DFT results

IrSr$_2$RbO$_5$ [Immm] was studied in r²SCAN shifted to the HSE06 gap, where its direct absorption edge (α = 10 μm⁻¹) equals 1.41 eV and its ideal PCE at 0.5 μm absorber thickness (direct transitions only) equals 31.4 %.